- GeSSe, 2D sheet: DFT-PBE (remark: doubtful) electron affinity (EA) 5.5 eV
- ZnPbTe$_2$, 2D sheet, -0.5% biaxial strain in its plane: DFT-PBE (remark: doubtful) electron affinity (EA) 4.2 eV
- NbMo2ReS8, sheet, +2% biaxial strain in its plane: DFT-PBE electron affinity (EA) 4.8 eV
- MoWTe$_4$, 2D sheet, -1.6% biaxial strain in its plane: DFT-HSE06 electron affinity (EA) 3.4 eV
- Sb$_6$SSe$_2$Te$_6$, 2D sheet: PBE+D3(BJ) (remark: doubtful) electron affinity (EA) 4.2 eV
- Hf3Zr2S10, sheet: DFT-PBE electron affinity (EA) 5.2 eV
- AlGaTe$_2$, 2D sheet, -1.6% biaxial strain in its plane: DFT-r2SCAN (remark: doubtful) electron affinity (EA) 3.6 eV
- InGe$_2$SbS$_5$, 2D sheet: RPBE (remark: doubtful) electron affinity (EA) 5.1 eV
- PtSSe, 2D sheet: DFT-PBEsol (remark: doubtful) electron affinity (EA) 4.8 eV
- TiSnS2Se2, sheet: DFT-PBEsol (remark: doubtful) electron affinity (EA) 5.5 eV
- cadmium chloride, 2D sheet: DFT-PBEsol electron affinity (EA) 3.9 eV
- GaCrS$_2$Cl$_2$, 2D sheet: DFT-HSE06 (remark: doubtful) electron affinity (EA) 5.3 eV
- Sn$_2$PbBaF$_8$, 2D sheet, +3% biaxial strain in its plane: PBE+D3(BJ) electron affinity (EA) 1.7 eV
- Mo2SeS3, sheet, -1.6% biaxial strain in its plane: DFT (LDA) (remark: doubtful) electron affinity (EA) 4.0 eV
- SnSiS$_2$Se$_2$, 2D sheet, +2.4% biaxial strain in its plane: PBEsol+SOC (remark: doubtful) electron affinity (EA) 5.7 eV
- Hf$_2$SSe$_3$, 2D sheet: DFT (LDA) electron affinity (EA) 5.3 eV
- SnTiS$_4$, 2D sheet, on the lattice of TiSnSe4: DFT-PBE electron affinity (EA) 6.6 eV
- SnI2, sheet: DFT (LDA) electron affinity (EA) 4.3 eV
- GeBiSbTe4, sheet: DFT (LDA) (remark: doubtful) electron affinity (EA) 4.3 eV
- In$_2$NCl, 2D sheet: HSE06@PBE electron affinity (EA) 4.4 eV
- GeS, sheet: HSE06@PBE electron affinity (EA) 3.0 eV
- MoWS$_4$, 2D sheet, +6% uniaxial strain in its plane, at right angles to a shortest lattice vector, other dimensions held: HSE06@PBE electron affinity (EA) 4.1 eV
- SnGeSe$_4$, 2D sheet, -1.2% biaxial strain in its plane: SCAN electron affinity (EA) 5.5 eV
- antimony triiodide, 2D sheet: DFT-r2SCAN electron affinity (EA) 3.9 eV